Calculated properties

PBEsol gives a chromium dopant on a vanadium site in HfVF6 (space group Fm-3m, no. 225) (substituted fraction x = 1/4) a total spin moment ms of the cell of 13 μ_B and a largest local magnetic moment (spin contribution) of 3.345 μ_B.
rVV10 predicts that a neutral vacancy on the iodine sublattice (site 4 of 4) in tellurium tetraiodide (space group P-1, no. 2) (supercell of 30 atoms) has a total spin moment ms of the cell of 1 μ_B and a largest local magnetic moment (spin contribution) of 0.289 μ_B.
r²SCAN+rVV10 predicts that neutral antisite nickel on the molybdenum sublattice in double perovskite Ba2MoNiO6 (supercell of 40 atoms) (remark: not the ground state; doubtful) has a total spin moment ms of the cell of 10 μ_B.
mTASK predicts that neutral antisite scandium on the silver sublattice in Rb2ScAgF6 (space group R-3, no. 148) (supercell of 40 atoms) (remark: doubtful) has a total spin moment ms of the cell of 0.000 μ_B.
r²SCAN-L gives a beryllium dopant on a silicon site in β-silicon nitride (space group P63/m, no. 176) (substituted fraction x = 1/18) (remark: doubtful: the moment doesn't fit the electron count, so bands are partly filled on this k-mesh) a total spin moment ms of the cell of 1.77 μ_B and a largest local magnetic moment (spin contribution) of 0.455 μ_B.
LC-ωPBE gives a neutral vacancy on the arsenic sublattice in Sr4As2Te (space group I41/amd, no. 141) (supercell of 28 atoms) a total spin moment ms of the cell of 1 μ_B and a largest local magnetic moment (spin contribution) of 0.012 μ_B.
r²SCAN+D3(BJ) predicts that a neutral O vacancy in K2H2VOF5 (space group C2/c) (44-atom cell) has a total spin moment ms of the cell of 8 μ_B and a largest local magnetic moment (spin contribution) of 1.619 μ_B.
rVV10 gives a neutral vacancy on the chlorine sublattice (site 2 of 8) in W6PCl17 (space group Imm2, no. 44) (supercell of 24 atoms) (remark: doubtful: the cell isn't fully relaxed) a total spin moment ms of the cell of 1.007 μ_B and a largest local magnetic moment (spin contribution) of 0.247 μ_B.
r²SCAN gives a neutral vacancy on the nitrogen sublattice (next to 2 Al) in InAl2N3 (space group Imm2, no. 44) (supercell of 54 atoms) a total spin moment ms of the cell of 1 μ_B and a largest local magnetic moment (spin contribution) of 0.048 μ_B.
HISS predicts that a sodium dopant on a magnesium site in MgVO3 (space group Cmcm, no. 63) (substituted fraction x = 1/6) has a total spin moment ms of the cell of 5 μ_B and a largest local magnetic moment (spin contribution) of 0.802 μ_B.
r²SCAN predicts that a neutral vacancy on the gallium sublattice in TiGaF5 (space group C2/c, no. 15) (supercell of 28 atoms) has a total spin moment ms of the cell of 1 μ_B and a largest local magnetic moment (spin contribution) of 0.389 μ_B.
PBEsol+SOC gives a cadmium dopant on a germanium site in orthorhombic magnesium germanium nitride (space group Pna21, no. 33) (substituted fraction x = 1/8) a total spin moment ms of the cell of 1.998 μ_B, a largest local magnetic moment (spin contribution) of 0.326 μ_B and a largest orbital moment magnitude on any atom of 0.006 μ_B.
PBEsol predicts that an arsenic dopant on a selenium site in Zn4S2SeTe (space group I-4, no. 82) (substituted fraction x = 1/5) (remark: doubtful) has a total spin moment ms of the cell of 0.297 μ_B and a largest local magnetic moment (spin contribution) of 0.061 μ_B.
r²SCAN gives a neutral vacancy on the selenium sublattice (site 1 of 2) in RbCrSe2 (space group R3m, no. 160) (supercell of 28 atoms) a total spin moment ms of the cell of 23 μ_B and a largest local magnetic moment (spin contribution) of 3.569 μ_B.
r²SCAN predicts that a gold dopant on a magnesium site in MgBeZn2O4 (space group I-42m, no. 121) (substituted fraction x = 1/4) has a total spin moment ms of the cell of 0.919 μ_B and a largest local magnetic moment (spin contribution) of 0.329 μ_B.
r²SCAN gives a neutral Cu vacancy in Ag2CuPO4 (space group P1) (32-atom cell) (remark: doubtful: two programs disagree under PBEsol) a total spin moment ms of the cell of 1 μ_B.